{"compound": "B2PAs", "space_group": "I-42d", "system": "-3% uniaxial strain along [110]", "method": "r2SCAN", "remark": "doubtful", "average high-frequency dielectric constant": 9.118, "n_avg (long-wavelength limit, mean over directions)": 3.020}
{"compound": "orthorhombic AuCuRb₂O₄", "space_group": "Amm2, #38", "method": "r²SCAN+D3(BJ)", "average high-frequency dielectric constant": 3.506, "n_avg (long-wavelength limit, mean over directions)": 1.872}